amorphous SiO2 surface with an OH density of 4.1 nm⁻², reaction O-[C5H13O2Si]* + HfCp2Me2 → O-Hf(C5H5)2Me* + [C5H13O2Si]Me (HfCp2Me2 = bis(cyclopentadienyl)dimethylhafnium) at a full inhibitor layer of trimethoxy(propyl)silane (bound by Si(nPr)(OMe)3 + H* → SiC5H13O2* + CH4O; 2.8 per nm²), 1.45 nm² cell, gas at 10 Pa by transition-state theory on rev-vdW-DF2//r²SCAN+rVV10 (remark: not checked against measurements; from a constrained structure, not a true saddle; one patch of a glass that a learned potential made; the slab has a lower form; with estimated vibrations) -> Arrhenius activation energy of the reaction from the adsorbed state (250 °C) 3.33 eV, log10 of the rate constant of the reaction from the adsorbed state in s⁻¹ (250 °C) -20.0, log10 of the reaction probability per collision (250 °C) -33.5
a-Si3N4 surface bearing 4.3 NH2 groups and 4.3 NH groups per nm², reaction [C4H7O2]* + Mo(CO)6 → [C4H7O2]Mo(CO)5* + CO at a full inhibitor layer of butanoic acid (bound by nPrCOOH + NH2* → C4H7O2* + NH3; 4.3 per nm²), 1.16 nm² cell, gas at 10 Pa by transition-state theory on HSE06-D3(BJ)//r²SCAN+rVV10 (remark: not checked against measurements; its edge-sharing tetrahedra may be unusually reactive; one patch of a glass that a learned potential made; the slab has a lower form; with estimated vibrations) -> Arrhenius activation energy of the reaction from the adsorbed state (250 °C) 1.40 eV, log10 of the rate constant of the reaction from the adsorbed state in s⁻¹ (250 °C) -1.2, log10 of the reverse rate constant in s⁻¹ (250 °C) 7.4, log10 of the reaction probability per collision (250 °C) -13.7
amorphous HfO2 surface with an OH density of 6.7 nm⁻², reaction O-H* + HfCp(NMe2)3 → O-Hf(C5H5)(NMe2)2* + HNMe2 (HfCp(NMe2)3 = (cyclopentadienyl)tris(dimethylamido)hafnium) at a full inhibitor layer of aniline (bound by aniline + OH* → C6H6N* + H2O; 4.2 per nm²), 1.19 nm² cell, gas at 10 Pa by transition-state theory on rev-vdW-DF2//r²SCAN+rVV10 (remark: not checked against measurements; a surface atom is drawn up, over an unknown barrier; an unconfirmed saddle; one patch of a glass that a learned potential made; with estimated vibrations) -> Arrhenius activation energy of the reaction from the adsorbed state (250 °C) 2.23 eV, log10 of the rate constant of the reaction from the adsorbed state in s⁻¹ (250 °C) -13.4, log10 of the reaction probability per collision (250 °C) -27.4
bare Ru(0001), reaction Ru(EtCp)2 → C14H17Ru* + H* (by C-H scission; Ru(EtCp)2 = bis(ethylcyclopentadienyl)ruthenium) at a full inhibitor layer of pivalic acid (bound by tBuCOOH → C5H9O2* + ½ H2; 3.8 per nm²), less one molecule per cell,, 1.57 nm² cell, gas at 10 Pa by transition-state theory on rev-vdW-DF2//r²SCAN+rVV10 (remark: not checked against measurements; a higher saddle may lie on the way; an unconfirmed saddle; the inhibitors move aside, over an unknown barrier; with estimated vibrations) -> Arrhenius activation energy of the reaction from the adsorbed state (250 °C) 0.69 eV, log10 of the rate constant of the reaction from the adsorbed state in s⁻¹ (250 °C) 6.2, log10 of the reverse rate constant in s⁻¹ (250 °C) 7.0, log10 of the reaction probability per collision (250 °C) -8.2
clean (110) facet of W, reaction MoCl5 → MoCl4* + Cl* at a full inhibitor layer of trimethylamine (bound by NMe3 → C3H8N* + ½ H2; 3.4 per nm²), less one molecule per cell,, 1.48 nm² cell, gas at 10 Pa by transition-state theory on r²SCAN+rVV10 (remark: not checked against measurements; an unconfirmed saddle; with estimated vibrations) -> Arrhenius activation energy of the reaction from the adsorbed state (400 °C) 0.10 eV, log10 of the prefactor of the reaction from the adsorbed state in s⁻¹ (400 °C) 13.2, log10 of the rate constant of the reaction from the adsorbed state in s⁻¹ (400 °C) 12.5, log10 of the reaction probability per collision (400 °C) 0.0
amorphous Al2O3 with 7.2 OH per nm², carrying the product of MoCl5 → MoCl4* + Cl* (with one of the surface's O pulled off it and onto the Mo in the product's settled form, so that the unit has no bond to the surface), reaction MoOCl4* + H2 → MoHOCl3* + HCl, 1.11 nm² cell, gas at 10 Pa by transition-state theory on r²SCAN+rVV10 (remark: not checked against measurements; one patch of a glass that a learned potential made; the precursor's own reaction is doubtful; the slab has a lower form) -> Arrhenius activation energy of the reaction from the adsorbed state (250 °C) 1.00 eV, log10 of the prefactor of the reaction from the adsorbed state in s⁻¹ (250 °C) 9.6, log10 of the rate constant of the reaction from the adsorbed state in s⁻¹ (250 °C) -0.1, log10 of the reverse rate constant in s⁻¹ (250 °C) 11.0, Arrhenius activation energy of desorption of the gaseous product (250 °C) 0.45 eV, log10 of the prefactor of desorption of the gaseous product in s⁻¹ (250 °C) 15.3